| compound | symmetry | functional | result | expt. |
|---|---|---|---|---|
| Hg7O6F2 | C2, no. 5 | r2SCAN+rVV10 | ρ_calc 10.72 g/cm³; decomposition energy (negative if stable) 30 meV/atom; E_coh 2.27 eV/atom | - |
| Zr2OsPtSb2 | Pmn21 | r2SCAN+D3 | ρ_calc 10.61 g/cm³; decomposition energy (negative if stable) -151 meV/atom | - |
| double perovskite Ca2InNbO6 | - | DFT (PBE) | ρ_calc 4.97 g/cm³; decomposition energy (negative if stable) 6 meV/atom; E_coh 5.80 eV/atom | - |
| LiCa3CCl3 | Pm-3m, no. 221 | r2SCAN+rVV10 | ρ_calc 2.52 g/cm³; E_coh 3.93 eV/atom | - |
| TlI | R3m, no. 160 | r2SCAN+rVV10 | ρ_calc 6.13 g/cm³; decomposition energy (negative if stable) 112 meV/atom; E_coh 2.52 eV/atom | TlI (Cmcm): density = 7.1 g/cm³ (298 K), cohesive energy = 2.1 eV per atom |
| Na2DyInSe4 | R-3m | r2SCAN+rVV10 | ρ_calc 5.45 g/cm³; decomposition energy (negative if stable) 4 meV/atom | - |
| CaICl | C2/m, no. 12 | r2SCAN+rVV10 | ρ_calc 3.28 g/cm³; decomposition energy (negative if stable) 21 meV/atom; E_coh 3.97 eV/atom | - |
| LiYbSb | P-62m, no. 189 | r2SCAN meta-GGA | ρ_calc 6.91 g/cm³; decomposition energy (negative if stable) -68 meV/atom; E_coh 3.11 eV/atom; total density of states (TDOS) at E_F 0.18 per eV per atom | - |
| LaTe | Pm-3m | DFT (PBE) | ρ_calc 7.22 g/cm³; E_coh 4.79 eV/atom; total density of states (TDOS) at E_F 0.72 per eV per atom | LaTe (cubic, Fm-3m): density = 6.68 g/cm³ (theoretical density) |
| Ca2CoRu3Si4 | P-4m2, no. 115 | r2SCAN meta-GGA | ρ_calc 5.61 g/cm³; decomposition energy (negative if stable) 19 meV/atom; E_coh 5.35 eV/atom; total density of states (TDOS) at E_F 0.51 per eV per atom | - |
| Ba3Tc2O7 | I4/mmm, no. 139 | r2SCAN meta-GGA | ρ_calc 6.85 g/cm³; decomposition energy (negative if stable) -5 meV/atom; E_coh 5.72 eV/atom | - |
| CsAgF2 | P3_121, no. 152 | r2SCAN meta-GGA | ρ_calc 5.13 g/cm³; decomposition energy (negative if stable) 54 meV/atom; E_coh 3.32 eV/atom | - |
| K3Cu3Si2O7 | R32, no. 155 | r2SCAN meta-GGA | ρ_calc 3.38 g/cm³; decomposition energy (negative if stable) 139 meV/atom; E_coh 4.74 eV/atom | - |
| L21 Co2ZnGe | - | r2SCAN meta-GGA | ρ_calc 9.22 g/cm³; E_coh 3.73 eV/atom; total density of states (TDOS) at E_F 0.34 per eV per atom | - |
| MnNi3Ge | P4/nmm, no. 129 | DFT (PBE) | ρ_calc 8.28 g/cm³; decomposition energy (negative if stable) 33 meV/atom; E_coh 4.59 eV/atom; total density of states (TDOS) at E_F 0.21 per eV per atom | - |
| KEuCr2O6 | P4/mmm, no. 123 | r2SCAN meta-GGA | ρ_calc 5.97 g/cm³; decomposition energy (negative if stable) 123 meV/atom; E_coh 5.11 eV/atom; total density of states (TDOS) at E_F 0.36 per eV per atom | - |
| GdPtBe | Pnma, no. 62 | r2SCAN meta-GGA | ρ_calc 11.26 g/cm³; decomposition energy (negative if stable) 77 meV/atom; E_coh 5.33 eV/atom; total density of states (TDOS) at E_F 0.61 per eV per atom | - |
| PTeO4F | P4/n, no. 85 | r2SCAN+rVV10 | ρ_calc 4.19 g/cm³; decomposition energy (negative if stable) -27 meV/atom; E_coh 4.59 eV/atom | - |
| Y2ScP3 | P-3m1, no. 164 | DFT (PBE) | ρ_calc 4.08 g/cm³; decomposition energy (negative if stable) 16 meV/atom; E_coh 5.43 eV/atom; total density of states (TDOS) at E_F 0.11 per eV per atom | - |
| Ta2WReS2 | P4mm, no. 99 | r2SCAN+rVV10 | ρ_calc 13.53 g/cm³; decomposition energy (negative if stable) 347 meV/atom; E_coh 7.00 eV/atom; total density of states (TDOS) at E_F 0.69 per eV per atom | - |
| Ce3U2O8N2 | C2/m, no. 12 | r2SCAN+U | ρ_calc 8.69 g/cm³; decomposition energy (negative if stable) 61 meV/atom; total density of states (TDOS) at E_F 0.34 per eV per atom | - |
| CsCd4Sb3 | P4/mmm, no. 123 | r2SCAN+rVV10 | ρ_calc 6.20 g/cm³; E_coh 2.09 eV/atom; total density of states (TDOS) at E_F 0.071 per eV per atom | - |
| NiAs-type MgTe | - | DFT (PBE) | ρ_calc 4.73 g/cm³; decomposition energy (negative if stable) 48 meV/atom; E_coh 2.79 eV/atom | MgTe (phase not stated): cohesive energy = 132 kcal/mol (four-coordinate structure); MgTe (wurtzite, P63mc): density = 3.85 g/cm³ |
| LiAsO2 | P2_1/c, no. 14 | r2SCAN meta-GGA | ρ_calc 3.56 g/cm³; decomposition energy (negative if stable) 31 meV/atom; E_coh 4.24 eV/atom | - |